Calculated properties

rhombohedral Rb4BeP2 (11-20) (R-3m, No. 166) (t_film = 8.6 Å) was studied in r²SCAN+SOC (remark: doubtful: it includes the strain energy of another functional's geometry), where its surface energy per unit area equals 0.33 J m⁻².

Within GGA-PBEsol, tetragonal MnCo4 (110) (I4/m, No. 87) (t_film = 7.7 Å) is found to have a surface energy per unit area of 3.38 J m⁻².

Within HSE06 hybrid DFT, orthorhombic LaFe2PN (100) (Cmcm, No. 63) (t_film = 3.7 Å) (remark: doubtful: it includes the strain energy of another functional's geometry) is found to have a surface energy per unit area of 1.50 J m⁻².

Within r2SCAN meta-GGA, the (10-10) surface of NbWMn4 (P-3m1) (4.1 Å film) (remark: doubtful: it includes the strain energy of another functional's geometry) is found to have a surface energy per unit area of 2.65 J m⁻².

tetragonal Y2SbTe (110) (P4/mmm, No. 123) (t_film = 18.3 Å) was studied in PET-OMAD-S (machine-learned potential), where its surface energy per unit area equals 0.51 J m⁻².

triclinic Ag7Cu2 (010) (P-1, No. 2) (t_film = 9.6 Å) was studied in GGA-PBEsol, where its surface energy per unit area equals 1.29 J m⁻².

tetragonal YSc2Sb3 (100) (I4/mmm, No. 139) (t_film = 8.4 Å) was studied in HSE06 hybrid DFT (remark: doubtful: it includes the strain energy of another functional's geometry), where its surface energy per unit area equals 1.05 J m⁻².

monoclinic NiCu5 (100) (C2/m, No. 12) (t_film = 15.0 Å) was studied in MEAM (force field), where its surface energy per unit area equals 1.44 J m⁻².

Within optB88-vdW, tetragonal SrCo2Ga2 (100) (P4/nmm, No. 129) (t_film = 4.2 Å) (remark: doubtful: it includes the strain energy of another functional's geometry) is found to have a surface energy per unit area of 1.06 J m⁻².

Within EAM (force field), monoclinic Ti2Mo6Al (110) (C2/m, No. 12) (t_film = 8.3 Å) is found to have a surface energy per unit area of 2.21 J m⁻².

cubic TaCoNiAl (110) (F-43m, No. 216) (t_film = 6.3 Å) was studied in GGA-PBEsol, where its surface energy per unit area equals 2.21 J m⁻².

Within r2SCAN meta-GGA, the (001) surface of YAl3O6 (C2/c) (10.2 Å film) is found to have a surface energy per unit area of 1.58 J m⁻².